Computed values

Formula; System; Theory; Remark; Zero-point correction to the forward barrier (with hydrogen) [eV]; Zero-point correction to the forward barrier (with deuterium) [eV]; Zero-point correction to the reverse barrier (with hydrogen) [eV]; Zero-point correction to the reverse barrier (with deuterium) [eV]; Zero-point correction to the reaction energy (with hydrogen) [eV]; Zero-point correction to the reaction energy (with deuterium) [eV]
an In dangling bond (backed by two As and one O) near the interface of HfO2 on In-terminated InAs(001); 0.3 Å into the InAs from interface 1, the upper cation-terminated (001) face of InAs against HfO2, total charge 0, reaction: among the atoms of In• + HF, a step that breaks As-In and F-H and forms As-H; DFT-r2SCAN; "one path at one site in one model; a more direct path may be much lower; only H's modes are counted; not checked against measurements"; -0.142; -0.100; -0.086; -0.061; -0.056; -0.039